Re2W3S5Se5 (space group Cm)
functional: PET-OMAD-S (machine-learned potential)
remark: doubtful: it includes the strain energy of another functional's geometry
E_form: -0.56 eV per atom